Simulation summary

PBEsol gives monoclinic Cu9InSn2 (P2, no. 3) a mean Cu-site bond distance (CN = 12) of 2.695 Å.
PBEsol predicts that monoclinic CuCo6Ni (Pm, no. 6) has a mean Cu-site bond distance (CN = 12) of 2.471 Å.
PBE gives monoclinic CoPtCu2 (P2/m, no. 10) a mean Cu-site bond distance (CN = 12) of 2.630 Å.